Simulation summary

Experiment gives BPd3 (Pnma) a density of 10.925 g/cm³ (X-ray). With r2SCAN meta-GGA, we obtain for orthorhombic BPd₃ (space group Pnma) a theoretical density of 10.78 g cm⁻³, a formation energy with respect to competing phases of -8 meV/atom, a cohesive energy of 4.89 eV per atom and a Fermi-level density of states of 0.36 per eV per atom.

With r2SCAN meta-GGA, we obtain for tetragonal AlMg₂Ru₂ (space group I4/mmm) a theoretical density of 5.86 g cm⁻³, a formation energy with respect to competing phases of 117 meV/atom, a cohesive energy of 4.16 eV per atom and a Fermi-level density of states of 0.56 per eV per atom.

Calculations on tetragonal Ga₂KNaSe₄ (space group I422) with r2SCAN+rVV10 yield a theoretical density of 4.44 g cm⁻³, a formation energy with respect to competing phases of 24 meV/atom and a cohesive energy of 3.41 eV per atom.

Calculations on RbLa2CuTe2S2 (space group Cmcm) with r2SCAN meta-GGA yield a theoretical density of 4.98 g cm⁻³ and a cohesive energy of 4.58 eV per atom.

In experiments on PbS (Fm-3m), the cohesive energy is 137 kcal/mol. In experiments on PbS (cubic, Fm-3m), the density is 7.6 g/cm³ (298 K). With r2SCAN meta-GGA, we obtain for orthorhombic PbS (space group Cmcm) a theoretical density of 7.44 g cm⁻³, a formation energy with respect to competing phases of 21 meV/atom and a cohesive energy of 3.53 eV per atom.

With r2SCAN meta-GGA, we obtain for rhombohedral B₂Li₂Zn (space group R3̄m) a theoretical density of 2.81 g cm⁻³, a formation energy with respect to competing phases of 123 meV/atom, a cohesive energy of 3.52 eV per atom and a Fermi-level density of states of 0.22 per eV per atom.

With r2SCAN meta-GGA, we obtain for monoclinic In₂O₇P₂ (space group P2₁/c) a theoretical density of 4.15 g cm⁻³, a formation energy with respect to competing phases of 40 meV/atom and a cohesive energy of 4.99 eV per atom.

Experiment gives CLi2N2 (I4/mmm) a density of 1.51 g/cm³ (tetragonal). Calculations on tetragonal CLi₂N₂ (space group I4/mmm) with r2SCAN+D4 yield a theoretical density of 1.56 g cm⁻³ and a formation energy with respect to competing phases of -362 meV/atom.

Calculations on rhombohedral ISY₂ (space group R3̄m) with r2SCAN meta-GGA yield a theoretical density of 5.38 g cm⁻³, a formation energy with respect to competing phases of 185 meV/atom, a cohesive energy of 4.65 eV per atom and a Fermi-level density of states of 0.78 per eV per atom.

With DFT (PBEsol), we obtain for tetragonal O₆Pb₃Ti (space group P4bm) a theoretical density of 8.59 g cm⁻³.

Calculations on Ti2CN (space group P4/mmm) with r2SCAN meta-GGA yield a theoretical density of 5.17 g cm⁻³, a formation energy with respect to competing phases of 0 meV/atom, a cohesive energy of 6.94 eV per atom and a Fermi-level density of states of 0.31 per eV per atom.

Calculations on monoclinic BiC₂FO₄ (space group C2/m) with r2SCAN meta-GGA yield a theoretical density of 4.79 g cm⁻³, a formation energy with respect to competing phases of 90 meV/atom and a cohesive energy of 5.15 eV per atom.